First-principles data

1. H interstitial near the amorphous Al2O3/bixbyite In2O3(001) interface, 7.3 Å into the bixbyite In2O3 from interface 1, bonded to 1 O at charge +1, bonded to 2 In at charge -1: HISS (remark: one site in one model; one charge is only metastable; its depth differs with its charge; the same calculation in HSE06 missed its lab check) +1/0 thermodynamic transition level with respect to the VBM of bixbyite In2O3 6.05 eV, +1/-1 thermodynamic transition level with respect to the VBM of bixbyite In2O3 4.43 eV